Q: What does the study of a defect in DD-RSH-CAM (with r²SCAN's lattice and size correction) give for substitutional Ca on the La site in rhombohedral La₃YSe₆ (R3̄, No. 148)?
A: The donor level below the CBM (DD-RSH-CAM) is 2.84 eV, the DD-RSH-CAM acceptor transition level of the defect relative to the valence band maximum is 0.83 eV and the deepest defect level from the nearest band edge (DD-RSH-CAM) is 0.83 eV.

Q: What does the study of a defect in DD-RSH-CAM (with r²SCAN's lattice and size correction) give for a H interstitial defect in trigonal barium metaniobate (P3̄, No. 147)?
A: The donor level below the CBM (DD-RSH-CAM) is 1.74 eV, the DD-RSH-CAM acceptor transition level of the defect relative to the valence band maximum is 5.44 eV, the deepest defect level from the nearest band edge (DD-RSH-CAM) is 1.74 eV and the DD-RSH-CAM formation energy of H_i⁺ at the VBM referenced to H₂ gas is -3.63 eV.

Task: estimate the the study of a defect in DD-RSH-CAM (with r²SCAN's lattice and size correction) result for a H interstitial defect in tetragonal AgCuZnSiTe₄ (I4̄, No. 82).
Answer: donor level below the CBM (DD-RSH-CAM) 1.28 eV, DD-RSH-CAM acceptor transition level of the defect relative to the valence band maximum 0.71 eV, deepest defect level from the nearest band edge (DD-RSH-CAM) 0.71 eV and DD-RSH-CAM formation energy of H_i⁺ at the VBM referenced to H₂ gas 1.17 eV

Task: estimate the the study of a defect in DD-RSH-CAM (with r²SCAN's lattice and size correction) result for substitutional N on the O site in rhombohedral Tl₈Ge₅O₁₄ (R3̄c, No. 167).
Answer: donor level below the CBM (DD-RSH-CAM) 3.62 eV, DD-RSH-CAM acceptor transition level of the defect relative to the valence band maximum 1.65 eV and deepest defect level from the nearest band edge (DD-RSH-CAM) 1.65 eV

Q: What does the study of a defect in DD-RSH-CAM (with r²SCAN+rVV10's lattice and size correction) give for a Te vacancy in tetragonal silver aluminum telluride (I4̄2d, No. 122)?
A: The donor level below the CBM (DD-RSH-CAM) is 1.94 eV, the DD-RSH-CAM acceptor transition level of the defect relative to the valence band maximum is 1.39 eV and the DD-RSH-CAM depth of the deepest anion vacancy defect level, measured from the nearer of the VBM and CBM is 1.18 eV.

Q: What does the study of a defect in DD-RSH-CAM (with r²SCAN's lattice and size correction) give for a H interstitial defect in rhombohedral Li₂Ca₂MgSn₂Te₆ (R3̄m, No. 166)?
A: The donor level below the CBM (DD-RSH-CAM) is 1.02 eV, the DD-RSH-CAM acceptor transition level of the defect relative to the valence band maximum is 0.34 eV, the deepest defect level from the nearest band edge (DD-RSH-CAM) is 0.34 eV and the DD-RSH-CAM formation energy of H_i⁺ at the VBM referenced to H₂ gas is 1.55 eV.

Q: What does the study of a defect in DD-RSH-CAM (with r²SCAN's lattice and size correction) give for substitutional Ga on the Ge site in tetragonal Li₂Ag₈Be₅Ge₄SiS₂₀ (I4̄, No. 82)?
A: The donor level below the CBM (DD-RSH-CAM) is 3.19 eV, the DD-RSH-CAM acceptor transition level of the defect relative to the valence band maximum is 0.65 eV and the deepest defect level from the nearest band edge (DD-RSH-CAM) is 0.65 eV.

Task: estimate the the study of a defect in DD-RSH-CAM (with r²SCAN+rVV10's lattice and size correction) result for substitutional N on the O site in hexagonal lutetium oxyselenide (P6₃/mmc, No. 194).
Answer: donor level below the CBM (DD-RSH-CAM) 3.38 eV, DD-RSH-CAM acceptor transition level of the defect relative to the valence band maximum 0.51 eV and deepest defect level from the nearest band edge (DD-RSH-CAM) 0.51 eV

Q: What does the study of a defect in DD-RSH-CAM (with r²SCAN's lattice and size correction) give for interstitial H in Li7CuGa8Te16 (P-4)?
A: The donor level below the CBM (DD-RSH-CAM) is 1.26 eV, the DD-RSH-CAM acceptor transition level of the defect relative to the valence band maximum is 1.38 eV, the deepest defect level from the nearest band edge (DD-RSH-CAM) is 1.26 eV and the DD-RSH-CAM formation energy of H_i⁺ at the VBM referenced to H₂ gas is 0.63 eV.

Q: What does the study of a defect in DD-RSH-CAM (with r²SCAN's lattice and size correction) give for a H interstitial defect in orthorhombic AgCu₂PS₄ (Pmn2₁, No. 31)?
A: The donor level below the CBM (DD-RSH-CAM) is 1.45 eV, the DD-RSH-CAM acceptor transition level of the defect relative to the valence band maximum is 1.62 eV, the deepest defect level from the nearest band edge (DD-RSH-CAM) is 1.45 eV and the DD-RSH-CAM formation energy of H_i⁺ at the VBM referenced to H₂ gas is 0.58 eV.

Q: What does a hydrogen-like model (on r²SCAN's band mass) give for a N vacancy in orthorhombic ZnGa₂SnN₄ (Pmn2₁, No. 31) (remark: a hydrogen-like estimate)?
A: The donor level below the CBM (DD-RSH-CAM) is 0.02 eV.